Ge2As2Te5 (#164) / r2SCAN+rVV10 / single-layer electron affinity: 4.29 eV / monolayer thickness excluding van der Waals radii: 13.78 Å / single-layer strain on separation from the parent crystal: -0.4 % / interlayer distance in the bulk crystal: 16.74 Å / shortest interlayer contact distance d_min: 3.84 Å